Within HSEsol, perovskite BiInO3 (010) [Pna21] (5.6 Å film) is found to have a calculated band gap E_g of 3.85 eV.
Within SCAN+rVV10, As(N) (site 2 of 6) in TaW4MoN6 [P3m1] (1 in 24) (remark: doubtful: it includes the strain energy of another functional's geometry) is found to have a ΔE_sub of 0.97 eV.
Ag(Sr) in Sr2CuO3 [Immm] (1 in 10) was studied in HSE06 hybrid DFT (remark: doubtful: it includes the strain energy of another functional's geometry), where its ΔE_sub equals 5.50 eV.
Within DFT (PBEsol), Co3CuAl2 [P4mm] (remark: without LO-TO splitting) is found to have a highest optical phonon frequency at Γ of 351 cm^-1.
Neutral V(Ru) in RuFeTe4 [P2/m] (24-atom cell) was studied in HSE06 hybrid DFT, where its calculated largest energy gap near the Fermi level equals 0.601 eV and its calculated E_LUMO − E_HOMO equals 0.000 eV.
CsAlH2 (100) [Cmcm] (14.8 Å film) was studied in N12-SX, where its calculated band gap E_g equals 0.68 eV.
Within HSE06 hybrid DFT, the (110) surface of Pt4Ag5 [I4/mmm] (12.0 Å film) is found to have a vacuum work function of 5.30 eV.
BaFe2Ga5 [C2/m] was studied in HSE06 hybrid DFT, where its calculated band gap E_g equals 0.00 eV.
Y2Pt8P [Cm] was studied in HSE06 hybrid DFT, where its DOS within ~0.4 eV of E_F equals 0.348 states/eV per atom.
Mg5Pt3 (101) [I4/mcm] (9.4 Å film) was studied in r2SCAN meta-GGA (remark: doubtful), where its DOS within ~0.2 eV of E_F equals 0.389 states/eV per atom.
Ti(Ru) (site 2 of 2) in 6H-BaRuO3 (1 in 6) was studied in r2SCAN meta-GGA, where its a-axis lattice constant equals 5.737 Å, its lattice constant c equals 14.08 Å and its average bond length at the dopant site (6 nearest neighbors) equals 1.980 Å.
Within PET-OMat-S (machine-learned potential), CoPt5Ni6 (001) [Immm] (11.2 Å film) is found to have a surface energy γ of 2.03 J/m².